{"compound": "HfTiIr2Co2Zn2", "space_group": "P-4m2", "system": "neutral Co vacancy, 32-atom cell", "method": "DFT-r2SCAN", "near-Fermi-level density of states (DOS, window half-width ≈ 0.4 eV) [states/eV per atom]": 0.383}
{"compound": "rhombohedral Cd4HgS3Se2", "space_group": "No. 160", "method": "Stillinger-Weber (force field)", "average volume per atom [Å3/atom]": 26.0}
{"compound": "tetragonal Mg2OS", "space_group": "No. 122", "method": "DFT-r2SCAN", "formation energy from the elements [eV/atom]": -2.20}
{"compound": "(110)-oriented cubic ZrNbRu2 surface", "space_group": "No. 225", "system": "film 6.7 angstroms in thickness", "method": "vdW-DF-C09", "remark": "doubtful", "near-Fermi-level density of states (DOS, window half-width ≈ 0.2 eV) [states/eV per atom]": 0.783}
{"compound": "CaCu5-type YCo5", "method": "DFT (LDA)", "computed energy band gap [eV]": 0.00}
{"compound": "orthorhombic BaGa2Te4", "space_group": "No. 66", "method": "MACE-MPA-0 (machine-learned potential)", "average volume per atom [Å3/atom]": 37.0}
{"compound": "monoclinic Cu2NiPd4", "space_group": "No. 12", "method": "DFT-r2SCAN", "near-Fermi-level density of states (DOS, window half-width ≈ 0.4 eV) [states/eV per atom]": 0.748, "spin polarization P close to the Fermi level [%]": -33.44, "largest local magnetic moment (spin contribution) [μB]": 1.034, "enthalpy of mixing ΔH_mix from the C2/m end members Cu2Pd5 and Cu2Ni5 [meV/atom]": -10.74}
{"compound": "(110)-oriented tetragonal Ta8Ir surface", "space_group": "No. 139", "system": "film 13.7 angstroms in thickness", "method": "DFT-HSE06", "computed energy band gap [eV]": 0.00}
{"compound": "rock-salt ThC", "space_group": "Fm-3m", "system": "(001) surface, 7.9 Å film", "method": "DFT-HSE06", "near-Fermi-level density of states (DOS, window half-width ≈ 0.2 eV) [states/eV per atom]": 0.166}
{"compound": "(10-10)-oriented hexagonal Ca3Bi2Sb surface", "space_group": "No. 193", "system": "film 21.5 angstroms in thickness", "method": "SCAN+rVV10", "computed energy band gap [eV]": 0.00}
{"compound": "monoclinic CaH4SeO6", "space_group": "No. 15", "system": "neutral O vacancy defect (next to 2 H), 24-atom simulation cell", "method": "LAK", "computed largest energy gap near the Fermi level [eV]": 5.276, "computed E_LUMO − E_HOMO [eV]": 5.276}
{"compound": "(10-10)-oriented C14 HfFe2 surface", "space_group": "No. 194", "system": "film 12.6 angstroms in thickness", "method": "DFT-PBEsol", "total magnetic moment per atom [Bohr magnetons per atom]": 0.93}
{"compound": "tetragonal Mn2Pd5Cu", "space_group": "No. 139", "method": "DFT-r2SCAN", "near-Fermi-level density of states (DOS, window half-width ≈ 0.4 eV) [states/eV per atom]": 0.566, "spin polarization P close to the Fermi level [%]": -11.62, "largest local magnetic moment (spin contribution) [μB]": 4.221}
{"compound": "tetragonal SrAuZn3", "space_group": "No. 107", "system": "neutral Au vacancy defect, 25 atoms per supercell, pure elements as reference", "method": "DFT-HSE06", "remark": "doubtful: it includes the strain energy of another functional's geometry", "formation enthalpy [eV]": 1.38}
{"compound": "(11-20)-oriented trigonal Ru3CuAl2 surface", "space_group": "No. 164", "system": "film 8.4 angstroms in thickness", "method": "DFT-HSE06", "near-Fermi-level density of states (DOS, window half-width ≈ 0.2 eV) [states/eV per atom]": 0.669}
{"compound": "UAsS", "space_group": "I4/mmm", "observed": "UAsS (P4/nmm): ordered moment 1.14 μB (for U, neutron diffraction)", "method": "DFT-r2SCAN", "near-Fermi-level density of states (DOS, window half-width ≈ 0.4 eV) [states/eV per atom]": 0.804, "spin polarization P close to the Fermi level [%]": 80.09, "largest local magnetic moment (spin contribution) [μB]": 2.384}